First-principles data

r2SCAN on HSE06 geometries predicts that the V_Ge–S_Ge center in Ge-I (at the measured lattice, charge +1, spin 1/2, about Cs symmetry, nucleus: Ge with 3 Ge at 2.47 to 2.54 Å, 3.52 Å from the atom with the most spin, mean of 2 alike) (remark: probably depends on the cell's size; sensitive to the k-mesh; the isotropic part lacks core polarization) has an isotropic component of the germanium-73 hyperfine tensor of -36.3 MHz and a ⁷³Ge dipolar hyperfine constant T (A∥ = a_iso + 2T) of -1.93 MHz.